Simulation summary

compound, space group, case, functional, remark, result
polar o-phase (Pca21) ZrO2 (111) film with 4 layers of metal ions and vacuum on both sides, -, "polarization along c, 1 OH⁻ adsorbed on the positive surface and 1 H⁺ on the negative surface per 46 Å² cell", r²SCAN+rVV10, not checked against measurements, effective coordination number in cation layer 1 (counted from the polarization's positive face) 6.0; effective coordination number in cation layer 2 (counted from the polarization's positive face) 6.7; effective coordination number in cation layer 3 (counted from the polarization's positive face) 6.8; effective coordination number in cation layer 4 (counted from the polarization's positive face) 5.8
the aqueous cleavage of the Si-O bond of SiF3-OSi(OH)3 (a cluster model of SiO2) by water (helped by H2SO4), -, "3 further explicit waters, etchant at 1 mol/L, its parts already together, associative path", ωB97M-V/SMD//B3LYP-D4, this method missed its lab check, electronic energy of the product complex relative to the separated reactants -32.1 kJ/mol
α-cristobalite SiO2(101) surface with 4.9 Si-CH3 groups per nm², -, "surface C atom (bonded to 3 H, and to N of the adsorbate; 1.1 Å above the adsorbate-free surface's top heavy atom) beside reacted NF3 (split into CH3F2N (with CH3 from the slab, with no bond to the surface) and F (on Si)), adsorption density 0.61 nm⁻²", PBEsol ΔSCF on r²SCAN+rVV10 geometries, "its lab check passed, but had no case like this; other products may be lower", "core-level C 1s binding energy (from the vacuum level of the adsorbate-free surface, calibrated to one measured line) 291.19 eV"
formation of SiH3* and iPr-amd* from SiH3N(C(CH3)(NCH(CH3)2))(CH(CH3)2)* on the NiSi(111) surface terminated by Ni and Si atoms, -, "iPr-amd: N,N'-diisopropylacetamidinate", rev-vdW-DF2, -, N-Si distance in the transition state (breaking bond) 2.31 Å; magnitude of the transition state's imaginary frequency (rigid slab) 157 cm-1; net Bader charge on the adsorbate in the transition state -0.62 e; zero-point correction to the forward barrier -0.08 eV
formation of gas-phase Co2(CO)8 from crystalline Co2(CO)8, -, "P21/m phase, molecular solid, 4 formula units in each primitive cell", rev-vdW-DF2, this method missed its lab check on differences between like compounds, change in zero-point energy on sublimation -4.0 kJ/mol
face-centered cubic gold, -, "diffusion of Au-site Ti via Au vacancies, path: the lowest for long-range travel", RPBE, the same calculation in PBEsol missed its lab check, migration volume (positive if pressure raises the barrier) 4.2 Å³; slope of the migration barrier with tensile biaxial strain in the (111) plane (minimum over orientations) -19 meV/%; slope of the migration barrier with tensile biaxial strain in the (111) plane (maximum over orientations) -18 meV/%; slope of the migration barrier with tensile strain under uniaxial stress along [100] (minimum over orientations) -56 meV/%; slope of the migration barrier with tensile strain under uniaxial stress along [100] (maximum over orientations) 24 meV/%
aqueous acid attack by H3O⁺ on cluster-modeled SiO2 (Si(OH)3-OSi(OH)F2) with hydrolytic Si-O bond rupture, -, "3 additional explicit H₂O, etchant at 1 mol L⁻¹, associative reaction path", PBE0-D3(BJ)/SMD//B3LYP-D4, "this method missed its lab check; probably too high, as the hydronium must stay beside the bond", "Gibbs energy of the reactant complex relative to the separated reactants (25 °C) 17.0 kJ/mol; Gibbs energy of the first intermediate relative to the separated reactants (adduct, 25 °C) 66.0 kJ/mol; Gibbs energy of the second intermediate relative to the separated reactants (adduct, 25 °C) 87.6 kJ/mol; Gibbs energy of the product complex relative to the separated reactants (25 °C) 35.9 kJ/mol"
the fcc Rh(111) / 7 atomic planes of Ta-terminated rock-salt TaN(111) / fcc Rh(111) junction, -, "listed from the bottom up, matched at 4:3:4 surface cells, strained by up to 0.1%, each crystal's close-packed rows turned from the last one's by 30° then 30°, the two leads aligned", DFT (r2SCAN), an idealized interface, net Bader charge per area of the lower Rh -6.9 e/nm²; net Bader charge per area of the TaN 13.7 e/nm²; net Bader charge per area of the upper Rh -6.9 e/nm²
gas-phase reaction [Ba(OtBu)2]2 → 2 Ba(OtBu)2, -, -, r²SCAN-D4//PBE0-D3(BJ), not checked against measurements, dissociation enthalpy at 298 K 212.5 kJ/mol
gas-phase dissociation Sr(C5Me5)2 → Sr(C5Me5) + C5Me5, -, -, r²SCAN-D4//ωB97X-D3(BJ), not checked against measurements, bond dissociation energy at 0 K 3.13 eV
the gas-phase dissociative electron attachment e⁻ + Cu(thd) → Cu + thd⁻, -, "thd: 2,2,6,6-tetramethyl-3,5-heptanedionato", ωB97M-V//ωB97X-D3(BJ), not checked against measurements, thermochemical threshold energy at 0 K 0.65 eV
hydroxylated m-HfO2(-111) slab with 2.3 singly coordinated and 2.3 bridge-bonded OH groups per nm² of surface, -, "surface O atom (bonded to 2 Hf, and to Hf of the adsorbate; 0.7 Å below the adsorbate-free surface's top heavy atom) beside the adsorbed product of the step O-H* + O-Hf(OMe)3* → (O)2Hf(OMe)2* + MeOH (earlier: Hf(OMe)4 monomer binds at O-H and loses OMe as MeOH), adsorption density 0.76 nm⁻²", PBEsol ΔSCF on r²SCAN+rVV10 geometries, "its lab check passed, but had no case like this; the product may have lower forms", "core-level O 1s binding energy (from the vacuum level of the adsorbate-free surface, calibrated to one measured line) 535.36 eV; core-level O 1s binding-energy shift (relative to the substrate's own line) 0.01 eV"
otherwise H-covered Si(001)-(2×1) with SB steps (rebonded), -, "reaction C2H2(g) → C2H2* (addition to dangling bonds; one C atom bonds to each site) at the two atoms of the upper terrace's last dimer (bare Si and bare Si), slab model with a 4.73 nm² lateral cell", RPBE//r²SCAN+rVV10, not checked against measurements, reaction energy (from the separated reactants to the product) -2.55 eV
the gas-phase dissociative electron attachment e⁻ + WSF3 → WF3 + S⁻, -, -, ωB97M-V//ωB97X-D3(BJ), not checked against measurements; a ground state's spin is unsure, thermochemical threshold energy at 0 K 2.70 eV
pseudomorphic V on Ni(100), -, 2 monolayers, r²SCAN+rVV10, -, work function 5.25 eV; shortest distance from the first layer to substrate Ni 2.57 Å; Bader charge per atom of the first layer 0.47 e; magnitude of the top layer's Hirshfeld spin moment per atom 0.15 μB; top layer's d-band centre relative to the Fermi level 0.76 eV
gas-phase reaction InH2(nPr) → InH3 + propene, -, -, transition-state theory on r²SCAN-D4//PBE0-D3(BJ), not checked against measurements, log10 of the high-pressure rate constant in s⁻¹ (200 °C) -0.6; log10 of the high-pressure rate constant in s⁻¹ (300 °C) 1.7; log10 of the high-pressure rate constant in s⁻¹ (400 °C) 3.4
"amorphous multicomponent oxide with In, Ga and Zn cations in a mole ratio of 3:2:1", -, "In atom (bonded to 5 O; 3.06 Å from the defect) at interstitial H (charge -1; as a hydroxyl; nearest metals Ga at 2.4 Å, In at 2.8 Å, In at 2.9 Å, In at 3.1 Å and Ga at 3.1 Å)", DFT (r2SCAN), "such values missed their lab check, which had only other elements; a learned potential made the glass; metals trap two of the electrons, and in HSE06 such forms are almost never as stable as charge +1; includes a lasting rearrangement of the glass", quadrupole coupling C_Q of ¹¹⁵In -187 MHz; field-gradient asymmetry η 0.54
SiH4* → SiH3* + H* on Si-terminated C54-TiSi2(111) (8.8 preadsorbed Si/nm²), -, slab area 1.36 × 10⁻¹⁴ cm² per cell, harmonic transition-state theory on RPBE//rev-vdW-DF2, "the reactant is unbound in this method, so this means little", log10 of the forward rate constant in s⁻¹ (200 °C) 1.7; log10 of the forward rate constant in s⁻¹ (300 °C) 3.4; log10 of the forward rate constant in s⁻¹ (400 °C) 4.6
gas-phase dissociation Mo(NtBu)2Br → Mo(NtBu)2 + Br, -, -, B2GP-PLYP-D3(BJ)//ωB97X-D3(BJ), not checked against measurements; spin-contaminated; a ground state's spin is unsure, bond dissociation energy at 0 K 4.27 eV
O interstitial at the asymmetric 64° (8 -9 1 12)/(3 2 -5 -18) grain boundary in hcp Ru, -, "number 99 of 159 candidate sites, most stable first, ranked by a machine-learned force field, solute areal density 0.8 nm⁻²", PBEsol + Landauer transport, the same calculation in r2SCAN missed its lab check on pure metals' clean boundaries, specific resistance added to the clean boundary's 0.070 fΩ m²; specific resistance 0.762 fΩ m²; mean electron reflection probability (incident from the (8 -9 1 12) grain) 55.8 %; mean electron reflection probability (incident from the (3 2 -5 -18) grain) 57.6 %; Landauer conductance per area 0.7439 ×10¹⁵ S/m²
"bcc Mo(110) roughened by 0.5 monolayer of its own atoms on random lattice sites and then with 3.6 Cl atoms per nm², deposited at random and annealed", -, "arithmetic mean, n = 2 samples, simulation cell 112 Å² in area", DFT (r2SCAN), not checked against measurements, fraction of reflected electrons that keep their in-plane wavevector 0.27; fraction of electrons reflected into another band 0.46
the gas-phase reaction InMe2(nBu) → InHMe2 + C4H8, -, C4H8: 1-butene, PBE0-D3(BJ), not checked against measurements, reaction enthalpy at 298 K 102.8 kJ/mol; reaction entropy at 298 K and 1 bar 155 J/(mol K)
dangling bond of Si3≡Si• type near the Si(001)/Si2N2O interface, -, "1.0 Å into the Si from interface 2, total charge +1, reaction: Si-H + H in a bond of the channel → bare Si + H2", r²SCAN + transition-state theory with a kT/h prefactor, one path at one site in one model; the H2 is bound to the site; the reactants have a lower arrangement; the same calculation in HSE06 missed its lab check, log10 of the zero-point-corrected forward rate per second (at 125 °C) 4.1; log10 of the zero-point-corrected forward rate per second (at 400 °C) 8.0
amorphous InGaZnO4 of low density (4.75 g/cm³), -, "In atom (with a share of the trapped electrons; neighbours O at 2.13, 2.13 and 2.22 Å; nearest metal Zn at 2.64 Å; 1.95 Å from the defect) at an O vacancy holding one H (charge -1; as H on metal; the missing O was bonded to 1 In, 1 Ga and 1 Zn; nearest metals In at 2.0 Å, Zn at 2.0 Å, Ga at 2.0 Å, Ga at 3.0 Å and Zn at 3.7 Å)", HSE06 ΔSCF on r²SCAN geometries, "not checked against measurements; a learned potential made the glass; it may ionize in a larger cell; metals trap two of the electrons, and in HSE06 such forms are almost never as stable as charge +1; without the cell's charged background, about 0.2 eV higher per unit of positive charge", core-level In 3d binding-energy shift (relative to its element's mean in the defect-free film) -1.31 eV
overlayer of CH3 on the Mo/N-terminated (001) surface of β-Mo2N, -, slab area 1.08 × 10⁻¹⁴ cm² per cell, optB88-vdW//rev-vdW-DF2, not checked against measurements, mean adsorption energy per adsorbate (negative if bound) (9.3 per nm²) -2.11 eV; mean adsorption energy per adsorbate (negative if bound) (11.1 per nm²) -1.76 eV
amorphous indium-gallium oxide (1:1 In:Ga), -, "Ga atom (bonded to 4 O at 1.81 to 1.86 Å) (the higher in coupling of 2 such), defect-free, melt-quenched sample 2", LAK on r²SCAN geometries, such values missed their lab check; a learned potential made the glass, quadrupole coupling C_Q of ⁷¹Ga 11.1 MHz
O at the Σ9 (221)[1-10] symmetric tilt grain boundary in fcc Rh, -, one solute atom per 0.87 nm², DFT (r2SCAN), this method missed its lab check, segregation energy from an interstitial site in bulk Rh (negative if bound) (most stable site) -0.99 eV
gas-phase reaction GaMe2Cl + HF → GaMe2F + HCl, -, -, ωB97M(2)//PBE0-D3(BJ), -, reaction enthalpy at 298 K 24.4 kJ/mol
orthorhombic rhodium silicide, Pnma, oxygen trapped by the rhodium vacancy, RPBE on rescaled r²SCAN geometries, not checked against measurements, log10 of the vacancies per host atom needed to trap half of the O (100 °C) -37.8; log10 of the vacancies per host atom needed to trap half of the O (400 °C) -21.0; log10 of the vacancies per host atom needed to trap half of the O (800 °C) -13.2
gas-phase reaction ScCl2(OSiMe3) → ScCl2 + OSiMe3, -, -, a collision-limit estimate on ωB97M-V//PBE0-D3(BJ), "not checked against measurements; unsure, as CCSD(T) disagrees", log10 of an upper bound on the high-pressure rate constant in s⁻¹ (200 °C) -42.0; log10 of an upper bound on the high-pressure rate constant in s⁻¹ (300 °C) -31.4; log10 of an upper bound on the high-pressure rate constant in s⁻¹ (400 °C) -23.9
gaseous Sc(SH), -, name: (sulfanyl)scandium, ωB97M-V//ωB97X-D3(BJ), a ground state's spin is unsure; spin-contaminated, electronic energy of the triplet relative to the singlet 0.15 eV
zincite (zinc(II) oxide), -, "point defect P_{Zn}, charge +3, atom: O with 1 P at 1.57 Å and 1 Zn at 2.25 Å, 1.6 Å from the defect", r²SCAN ΔSCF, such values missed their lab check, core-level O 1s binding-energy shift (relative to the perfect crystal) 3.15 eV; initial-state part of the O 1s shift (relative to the perfect crystal) 2.62 eV; final-state (screening) part of the O 1s shift (relative to the perfect crystal) 0.53 eV